First-principles data

Formula  Case  Method  Remark  Result
gas-phase reaction [GaF]2 → 2 GaF  -  ωB97M-V//PBE0-D3(BJ)  -  dissociation enthalpy at 298 K 90.1 kJ mol⁻¹; ΔG_rxn at 298 K and 1 bar 50 kJ mol⁻¹; ΔG_rxn at 500 K and 1 bar 23 kJ mol⁻¹; ΔG_rxn at 700 K and 1 bar -3 kJ mol⁻¹
gas-phase reaction [Li(OiPr)]2 → 2 Li(OiPr)  -  ωB97M(2)//PBE0-D3(BJ)  not checked against measurements  dissociation enthalpy at 298 K 236.3 kJ mol⁻¹
the gas-phase reaction Ru2Cl4(CO)6 → 2 RuCl2(CO)3  -  r²SCAN-D4//PBE0-D3(BJ)  not checked against measurements  enthalpy of dissociation at 298 K 191.3 kJ mol⁻¹
the gas-phase reaction [GeH2]2 → 2 GeH2  -  PBE0-D3(BJ)  not checked against measurements  dissociation enthalpy at 298 K 197.6 kJ mol⁻¹; ΔS of reaction at T = 298 K and p = 1 bar 148 J/(mol K)
gas-phase reaction [WMe5]2 → 2 WMe5  -  r²SCAN-D4//PBE0-D3(BJ)  not checked against measurements  dissociation enthalpy at 298 K 13.3 kJ mol⁻¹
gas-phase reaction [GaI]2 → 2 GaI  -  ωB97M(2)//PBE0-D3(BJ)  -  dissociation enthalpy at 298 K 63.9 kJ mol⁻¹
the gas-phase reaction [Ca(acac)2]2 → 2 Ca(acac)2  acac: acetylacetonato  r²SCAN-D4//PBE0-D3(BJ)  not checked against measurements  dissociation enthalpy at 298 K 166.8 kJ mol⁻¹
gas-phase reaction [Hf(iPr)4]2 → 2 Hf(iPr)4  -  ωB97M(2)//PBE0-D3(BJ)  not checked against measurements; the dimer is a loose pair  dissociation enthalpy at 298 K 32.5 kJ mol⁻¹